{"compound": "Pd6Cu5Ge", "space_group": "Cmmm", "system": "(010) surface, 18.9 Å film", "method": "PBEsol", "WF [eV]": 5.0}
{"compound": "Nb5Mo(110) surface", "space_group": "P4/mmm", "system": "4.6 Å film", "method": "SOGGA", "WF [eV]": 4.4}
{"compound": "Ca2LaAu2", "system": "(101) film, about 8 Å thick (on the ordered crystal's own axes), with Sr for the outermost Ca", "method": "PBEsol", "WF [eV]": 2.8}
{"compound": "ZrGa2Al3", "system": "(001) film, about 12 Å thick (on the ordered crystal's own axes), with Ge for the outermost Al", "method": "PBEsol", "WF [eV]": 4.2}
{"compound": "V2WCr3(100) surface", "space_group": "Cmmm", "system": "4.1 Å film", "method": "HSEsol", "WF [eV]": 4.8}
{"compound": "La2PtPd2(010) surface", "space_group": "Immm", "system": "13.3 Å film", "method": "vdW-DF3-opt2", "WF [eV]": 3.8}
{"compound": "LiBa2RuO6(110) surface", "space_group": "Fm-3m", "system": "11.3 Å film", "method": "r2SCAN", "WF [eV]": 5.1}
{"compound": "InCrO3", "space_group": "Pnma", "system": "(001) surface, 5.2 Å film", "method": "PBEsol", "remark": "not the ground state", "WF [eV]": 4.6}
{"compound": "MnNi2(001) surface", "space_group": "I41/amd", "system": "5.4 Å film", "method": "PBEsol", "WF [eV]": 4.8}
{"compound": "CaMg2Y3(110) surface", "space_group": "P4/mmm", "system": "10.6 Å film", "method": "r2SCAN", "WF [eV]": 3.3}
{"compound": "CaAuAl(100) surface", "space_group": "P4/nmm", "system": "15.0 Å film", "method": "PBEsol", "WF [eV]": 3.5}
{"compound": "Ir2Co4Pt(100) surface", "space_group": "Imm2", "system": "3.9 Å film", "method": "PBEsol", "WF [eV]": 4.8}